According to SevenNet-l3i5 (machine-learned potential), Bi2AlRuO6 (space group R-3, #148) has a compression modulus of 117 GPa.
According to SevenNet-0 (machine-learned potential), the (100) face of KAg2AsO4 (space group I-42m, #121) (8.8 Å slab) has a surface energy per unit area of 0.26 J/m².
At the GGA-PBE level, the (100) surface of AlBP2 (space group C2/m) (17.7 Å film) shows a surface energy per unit area of 0.69 J/m².
According to GGA-PBE, Ga substituting for Al (next to 6 Al and 6 Hf) in ZrHf3Al2N2 (space group P3m1) (12.5% Ga) has a density of electronic states g(E) within roughly 0.4 eV on either side of the Fermi level of 0.338 states/eV per atom.
According to GGA-PBEsol, the (100) surface of Ni2MnGa (space group I4/mmm) (3.7 Å film) has a net magnetic moment μ of 1.12 μB per atom.
At the DFT-LDA level, a slab model of the (100) surface of Ag3Sn (thickness ~7 Å, Cu replacing the outermost Ag atoms) (remark: doubtful) shows a density of electronic states g(E) within roughly 0.2 eV on either side of the Fermi level of 0.385 states/eV per atom.
According to GGA-PBE, the (100) surface of PdCu5 (space group C2/m) (6.3 Å film) has an average nearest-neighbor distance of 2.570 angstrom, a film thickness t from the outermost nuclear positions of 4.309 angstrom and a minimum interatomic distance of 2.560 angstrom.
At the GGA-PBEsol level, the neutral Ti self-interstitial in Ba2SnTiO6 (space group Amm2, #38) (30-site supercell) shows a calculated energy separation between the highest filled and lowest empty states of 0.576 eV.